Calculated properties

1. trigonal Au<sub>5</sub>BiIn<sub>4</sub> (space group P3m1, trigonal): LDA+SOC (remark: doubtful: it includes the strain energy of another functional's geometry) energy of formation -0.07 eV per atom
2. monoclinic As<sub>3</sub>PSn<sub>2</sub>Zn<sub>2</sub> (space group C2, monoclinic): AM05 (remark: doubtful: it includes the strain energy of another functional's geometry) energy of formation -0.16 eV per atom
3. cubic Mg<sub>3</sub>Ni (space group Pm-3m, cubic): DFT (PBEsol) energy of formation 0.03 eV per atom
4. AgGaSO (space group P1), P1 order with 55% unlike pairs: SevenNet-0 (machine-learned potential) (remark: doubtful: a label or description may not fit the structure that was computed) energy of formation -0.83 eV per atom
5. cubic Pd<sub>3</sub>Sn<sub>7</sub> (space group Im-3m, cubic): mBEEF energy of formation -0.31 eV per atom
6. tetragonal Ca<sub>6</sub>O<sub>2</sub>SiSn (space group P4/mmm, tetragonal): DFT (PBEsol) energy of formation -1.63 eV per atom
7. orthorhombic AsIn<sub>4</sub>NP<sub>2</sub> (space group Pmm2, orthorhombic): HSE06 hybrid DFT (remark: doubtful: it includes the strain energy of another functional's geometry) energy of formation -0.15 eV per atom
8. orthorhombic Cd<sub>4</sub>Se<sub>7</sub>TeZn<sub>4</sub> (space group Pmm2, orthorhombic): PET-OMat-S (machine-learned potential) energy of formation -0.62 eV per atom
9. orthorhombic PbS<sub>3</sub>Se<sub>2</sub>Zn<sub>4</sub> (space group Imm2, orthorhombic): vdW-DF2 (remark: doubtful: it includes the strain energy of another functional's geometry) energy of formation -0.73 eV per atom
10. rhombohedral As<sub>7</sub>Ga<sub>6</sub>Sc (space group R3m, rhombohedral): PET-OMat-S+D3(BJ) (machine-learned potential) energy of formation -0.34 eV per atom
11. Ti3V2Mn3 (space group Immm): MACE-MPA-0 (machine-learned potential) energy of formation -0.27 eV per atom
12. tetragonal MgSbSr (space group I4/mmm, tetragonal): BEEF-vdW energy of formation -0.72 eV per atom
13. CePd2In (space group Fm-3m): AM05 energy of formation -0.63 eV per atom
14. monoclinic Au<sub>6</sub>In<sub>5</sub> (space group C2/m, monoclinic): HSE06 hybrid DFT (remark: doubtful: it includes the strain energy of another functional's geometry) energy of formation -0.19 eV per atom
15. tetragonal Ba<sub>5</sub>LiZn<sub>4</sub> (space group P4/mmm, tetragonal): WC energy of formation -0.02 eV per atom
16. monoclinic C<sub>8</sub>H<sub>4</sub>Br<sub>2</sub>O<sub>2</sub> (space group C2/c, monoclinic): rVV10 energy of formation -0.17 eV per atom
17. tetragonal Al<sub>2</sub>Ir<sub>4</sub>MgZn (space group I4/mmm, tetragonal): SCAN (remark: doubtful: it includes the strain energy of another functional's geometry) energy of formation -0.77 eV per atom
18. orthorhombic Ge<sub>4</sub>HfMo<sub>2</sub>Nb<sub>3</sub> (space group Amm2, orthorhombic): OFR2 (remark: doubtful: it includes the strain energy of another functional's geometry) energy of formation -0.38 eV per atom
19. HfNb4Se7Te3 (space group P3m1): r2SCAN+rVV10 energy of formation -0.93 eV per atom
20. orthorhombic Al<sub>6</sub>Ni<sub>5</sub>Ru (space group Cmmm, orthorhombic): PET-OMat-S (machine-learned potential) energy of formation -0.65 eV per atom
21. tetragonal As<sub>2</sub>GePb (space group I-42d, tetragonal): r2SCAN+rVV10 (remark: doubtful: it includes the strain energy of another functional's geometry) energy of formation 0.06 eV per atom
22. tetragonal Al<sub>3</sub>Co<sub>2</sub>Fe (space group I4/mmm, tetragonal), I4/mmm order with 56% unlike pairs: DFT (PBEsol) energy of formation -0.55 eV per atom
23. trigonal PtS<sub>8</sub>SnTi<sub>2</sub> (space group P3m1, trigonal): DFT-LDA (remark: doubtful: it includes the strain energy of another functional's geometry) energy of formation -0.95 eV per atom
24. Mg2In2S3Te2 (space group P-3m1): MACE-MPA-0+D3(BJ) (machine-learned potential) energy of formation -0.85 eV per atom